Computed values

Hf3O8Ti (space group I-42m, tetragonal), (001) facet by DFT-r2SCAN -> surface energy 1.33 J/m2
Sr2Cu3Sn5 (space group Ibam), (101) surface by DFT-r2SCAN -> surface energy 0.61 J/m2
Ge3NaSbTe5 (space group Cm, monoclinic), (101) facet by r²SCAN+rVV10 -> surface energy 0.34 J/m2
Cu2In2STe3 (space group C2, monoclinic), (101) facet by r²SCAN+rVV10 -> surface energy 0.51 J/m2
Zn16Se15S (space group Cm), (001) surface by DFT-r2SCAN -> surface energy 0.39 J/m2
C8O4Se2 (space group Pnnm, orthorhombic), (012) facet by r²SCAN+rVV10 -> surface energy 0.24 J/m2
GeTe5Zr4 (space group C2/m, monoclinic), (100) facet by r²SCAN+rVV10 -> surface energy 0.43 J/m2
B4Ca (space group P4/mbm, tetragonal), (101) facet by DFT-r2SCAN -> surface energy 2.13 J/m2
ZnScGaO4 (space group Imma), (110) surface by DFT-r2SCAN (remark: may be polar) -> surface energy 1.70 J/m2
CoCu3Al4 (space group P4/mmm), (104) surface by DFT-r2SCAN -> surface energy 1.32 J/m2
Zr4Rh2N (space group Fd-3m), (211) surface by DFT-PBEsol -> surface energy 2.16 J/m2
Bi2Ni2Pr (space group P4/nmm, tetragonal), (100) facet, no spin by DFT-r2SCAN -> surface energy 0.71 J/m2
Be15NiO16 (space group P1, triclinic), (1-11) facet by DFT-r2SCAN -> surface energy 1.37 J/m2
CMn4 (space group Pm-3m, cubic), (100) facet by DFT-r2SCAN -> surface energy 1.81 J/m2
GeMg2N4Sn (space group Pc, monoclinic), (010) facet by r²SCAN+rVV10 -> surface energy 1.94 J/m2
Al3C4Hf2 (space group P6_3/mmc, hexagonal), (0001) facet by DFT (LDA) -> surface energy 1.75 J/m2
AlBa3O5 (space group I4/mcm, tetragonal), (112) facet by r²SCAN+rVV10 -> surface energy 0.90 J/m2
B3Ir2 (space group P6_3/mmc, hexagonal), (10-10) facet by DFT-r2SCAN -> surface energy 1.48 J/m2
NbO6TiY (space group P2_1/c, monoclinic), (031) facet by DFT-r2SCAN -> surface energy 1.23 J/m2
Cu2TiV (space group P4/nmm, tetragonal), (100) facet by DFT-r2SCAN -> surface energy 2.20 J/m2
BaCu9Ge4 (space group I4/mcm, tetragonal), (114) facet by DFT-r2SCAN -> surface energy 1.15 J/m2
BiCd2P3Si2 (space group C2, monoclinic), (201) facet by r²SCAN+rVV10 -> surface energy 0.73 J/m2
Ba11CdO16Sr4 (space group I4/mmm, tetragonal), (110) facet by DFT-r2SCAN (remark: perhaps lowered by a distortion) -> surface energy 0.86 J/m2
anti-Th3P4-type La4Sb3, (111) facet by DFT-PBEsol -> surface energy 1.01 J/m2
Ni5O16P4 (space group P-1, triclinic), (100) facet by DFT-r2SCAN -> surface energy 0.74 J/m2
Pd5Se8 (space group F-43m, cubic), (100) facet by r²SCAN+rVV10 -> surface energy 0.59 J/m2
Al2FeO4 spinel, (311) facet by DFT-r2SCAN (remark: may be polar) -> surface energy 1.61 J/m2
AsBi3Se3 (space group R3m, rhombohedral), (0001) facet by DFT-r2SCAN -> surface energy 0.08 J/m2
InS3Sc (space group C2/m, monoclinic), (010) facet by DFT-r2SCAN -> surface energy 0.49 J/m2
MgIn2GeN4 (space group I-42m), (001) surface by DFT-r2SCAN (remark: may be polar) -> surface energy 2.35 J/m2
GaHgLa (space group P-6m2, hexagonal), (10-12) facet by DFT-r2SCAN (remark: perhaps lowered by a distortion) -> surface energy 0.86 J/m2
B2Co2Ta (space group C2/m, monoclinic), (311) facet by DFT-r2SCAN -> surface energy 2.83 J/m2